| formula | space group | system | theory | remark | result |
|---|---|---|---|---|---|
| ordered Hg0.6Zn0.4S | R3m, rhombohedral | +1% biaxial strain in the (11-20) plane | r2SCAN meta-GGA | - | strain energy per atom 1.476 meV atom⁻¹; mean biaxial stress (tension positive) 1.059 GPa |
| Co-Ga compound Co4Ga | I4/m, tetragonal | -3.6% biaxial strain in the (001) plane | DFT-LDA | - | strain energy per atom 27.15 meV atom⁻¹; mean biaxial stress (tension positive) -12.77 GPa |
| indium aluminum phosphide (In2AlP3) | C2/m, monoclinic | +2.25% biaxial strain in the (001) plane | PET-OMAD-S (machine-learned potential) | - | strain energy per atom 8.226 meV atom⁻¹; mean biaxial stress (tension positive) 2.800 GPa |
| Rh-Sn compound RhSn2 | Cmce, orthorhombic | -2% uniaxial strain along [100] | HSE06 hybrid DFT | - | strain energy per atom 3.982 meV atom⁻¹; uniaxial stress σ (positive in tension) -3.008 GPa |
| lutetium scandium manganese carbide (LuScMn4C4) | F222, orthorhombic | +3.6% biaxial strain in the (001) plane, other dimensions held | r2SCAN meta-GGA | doubtful | strain energy per atom 46.95 meV atom⁻¹ |
| Ag2ZnSiSSe3 | Cm | +2.4% biaxial strain in the (001) plane, other dimensions held | r2SCAN meta-GGA | - | strain energy per atom 9.859 meV atom⁻¹; mean biaxial stress (tension positive) 2.772 GPa |
| In2Ga2PSb3 | P3m1, trigonal | -2.4% biaxial strain in the (0001) plane | optPBE-vdW | - | strain energy per atom 10.30 meV atom⁻¹; mean biaxial stress (tension positive) -2.244 GPa |
| antiperovskite Sr3SnO | Pm-3m | +1.5% shear strain between [110] and [001] | N12 | - | strain energy per atom 0.809 meV atom⁻¹; shear stress σ_s 0.647 GPa |
| lanthanum indium oxide (La2InO2) | I4/mmm, tetragonal | +1.6% biaxial strain in the (001) plane, other dimensions held | r²SCAN+SOC | - | strain energy per atom 5.442 meV atom⁻¹; mean biaxial stress (tension positive) 2.067 GPa |
| AgInTeS | I212121, orthorhombic | -2% uniaxial strain along [100] | r2SCAN meta-GGA | - | strain energy per atom 0.782 meV atom⁻¹; uniaxial stress σ (positive in tension) -0.411 GPa |
| BaCuTiH6 | F-43m | +0.5% uniaxial strain along [111] | PET-OMat-S (machine-learned potential) | - | strain energy per atom 0.086 meV atom⁻¹; uniaxial stress σ (positive in tension) 0.426 GPa |
| Pb5SO8 | P21/c | +2% biaxial strain in the (001) plane | PET-OMAD-S (machine-learned potential) | - | strain energy per atom 2.053 meV atom⁻¹; mean biaxial stress (tension positive) 0.829 GPa |
| 2H-MoTe2 | P63/mmc, hexagonal | +2.25% shear strain between [1-100] and [0001] | vdW-DF2 | - | strain energy per atom 0.305 meV atom⁻¹; shear stress σ_s 0.127 GPa |
| GaIn3AlN5 | R3m | -1.5% uniaxial strain along [11-20] | r²SCAN+D4 | - | strain energy per atom 1.861 meV atom⁻¹; uniaxial stress σ (positive in tension) -2.958 GPa |
| Cu4Hg2SnGeSe8 | Amm2 | +0.75% shear strain between [010] and [100] | MACE-MPA-0 (machine-learned potential) | - | strain energy per atom 0.041 meV atom⁻¹; shear stress σ_s 0.070 GPa |
| potassium niobium sulfide (KNbS3) | Amm2, orthorhombic | -1.2% uniaxial strain along [001] | DFT (PBEsol) | doubtful: the k-mesh, or the interpolation on it, may be too coarse | strain energy per atom 0.482 meV atom⁻¹ |